First-principles data

Compound; Symmetry; Theory; Result
VW3Co4Ge4; Pm; r²SCAN; "mean distance from V to its 11 nearest neighbours 2.721 Å; mean distance from W to its 11 nearest neighbours 2.737 Å"
HfV2Mo3Si3; Amm2; r²SCAN; mean distance from V to its 11 nearest neighbours 2.777 Å